{"compound": "Si0.5Ge0.375Sn0.125/Si0.4375Ge0.5625 on Ge(001)", "method": "HSE06 + SOC", "electron barrier from Si0.5Ge0.375Sn0.125 into Si0.4375Ge0.5625 [eV]": -0.110, "hole barrier from Si0.5Ge0.375Sn0.125 into Si0.4375Ge0.5625 [eV]": -0.00361, "calculated band gap of Si0.5Ge0.375Sn0.125 [eV]": 0.813, "calculated band gap of Si0.4375Ge0.5625 [eV]": 0.699}
{"compound": "Zn0.125Cd0.875S0.1875Se0.8125/InAs0.6875P0.0625Sb0.25 grown on GaSb(110)", "method": "HSE06 + SOC", "remark": "this method failed a lab check: barrier for electrons", "electron barrier from Zn0.125Cd0.875S0.1875Se0.8125 into InAs0.6875P0.0625Sb0.25 [eV]": -0.152}
{"compound": "Ga0.5Al0.5As/In0.125Ga0.875As0.875Sb0.125 grown on GaAs(001)", "method": "HSE06 + SOC", "electron barrier from Ga0.5Al0.5As into In0.125Ga0.875As0.875Sb0.125 [eV]": -0.530, "hole barrier from Ga0.5Al0.5As into In0.125Ga0.875As0.875Sb0.125 [eV]": -0.549, "calculated band gap of Ga0.5Al0.5As [eV]": 1.96, "calculated band gap of In0.125Ga0.875As0.875Sb0.125 [eV]": 0.877}
{"compound": "potassium tantalate/Pb0.5Ba0.5TiO3 grown on KTaO3(001)", "method": "a dielectric-dependent hybrid + SOC", "remark": "this method failed a lab check: barrier for electrons", "electron barrier from KTaO3 into Pb0.5Ba0.5TiO3 [eV]": -0.224}
{"compound": "Cd0.5625Zn0.4375Se/Hg0.1875Cd0.5Mg0.3125S grown on Zn0.625Cd0.375Se(001)", "method": "HSE06 + SOC", "electron barrier from Cd0.5625Zn0.4375Se into Hg0.1875Cd0.5Mg0.3125S [eV]": -0.0612, "hole barrier from Cd0.5625Zn0.4375Se into Hg0.1875Cd0.5Mg0.3125S [eV]": 0.690, "calculated band gap of Cd0.5625Zn0.4375Se [eV]": 1.67, "calculated band gap of Hg0.1875Cd0.5Mg0.3125S [eV]": 2.30}
{"compound": "GaP0.75As0.25/GaP0.375As0.625 grown on AlAs(001)", "method": "HSE06 + SOC", "electron barrier from GaP0.75As0.25 into GaP0.375As0.625 [eV]": 0.0488, "hole barrier from GaP0.75As0.25 into GaP0.375As0.625 [eV]": -0.0897, "calculated band gap of GaP0.75As0.25 [eV]": 1.61, "calculated band gap of GaP0.375As0.625 [eV]": 1.57}
{"compound": "Sn0.09375Si0.90625/Si0.59375Ge0.34375Sn0.0625 grown on Sn0.09375Si0.90625(110)", "method": "HSE06 + SOC", "electron barrier from Sn0.09375Si0.90625 into Si0.59375Ge0.34375Sn0.0625 [eV]": 0.132, "hole barrier from Sn0.09375Si0.90625 into Si0.59375Ge0.34375Sn0.0625 [eV]": -0.165, "calculated band gap of Si0.59375Ge0.34375Sn0.0625 [eV]": 0.828}
{"compound": "Hg0.25Mg0.75S0.875Se0.125/In0.375Ga0.625P0.375Sb0.625 grown on InP(110)", "method": "HSE06 + SOC", "remark": "this method failed a lab check: barrier for electrons", "electron barrier from Hg0.25Mg0.75S0.875Se0.125 into In0.375Ga0.625P0.375Sb0.625 [eV]": 0.0513}
{"compound": "Sr0.5Ba0.5TiO3/lanthanum scandate grown on LaScO3(001)", "method": "a dielectric-dependent hybrid + SOC", "remark": "this method failed a lab check: barrier for electrons", "electron barrier from Sr0.5Ba0.5TiO3 into LaScO3 [eV]": 2.59}
{"compound": "Al0.6875In0.3125P/Al0.0625Ga0.9375As0.1875P0.8125 grown on GaAs(001)", "method": "HSE06 + SOC", "electron barrier from Al0.6875In0.3125P into Al0.0625Ga0.9375As0.1875P0.8125 [eV]": 0.102, "hole barrier from Al0.6875In0.3125P into Al0.0625Ga0.9375As0.1875P0.8125 [eV]": -0.533, "calculated band gap of Al0.6875In0.3125P [eV]": 2.09, "calculated band gap of Al0.0625Ga0.9375As0.1875P0.8125 [eV]": 1.66}
{"compound": "Zn0.75Mg0.25Se0.25Te0.75/cadmium selenide grown on GaSb(110)", "method": "HSE06 + SOC", "electron barrier from Zn0.75Mg0.25Se0.25Te0.75 into CdSe [eV]": -1.06, "hole barrier from Zn0.75Mg0.25Se0.25Te0.75 into CdSe [eV]": 0.501, "calculated band gap of Zn0.75Mg0.25Se0.25Te0.75 [eV]": 1.95, "calculated band gap of CdSe [eV]": 1.39}
{"compound": "GaSb0.1875P0.8125/In0.1875Al0.6875Ga0.125As0.75P0.25 grown on GaAs(001)", "method": "HSE06 + SOC", "electron barrier from GaSb0.1875P0.8125 into In0.1875Al0.6875Ga0.125As0.75P0.25 [eV]": -0.00123, "hole barrier from GaSb0.1875P0.8125 into In0.1875Al0.6875Ga0.125As0.75P0.25 [eV]": 0.479, "calculated band gap of GaSb0.1875P0.8125 [eV]": 1.46, "calculated band gap of In0.1875Al0.6875Ga0.125As0.75P0.25 [eV]": 1.94}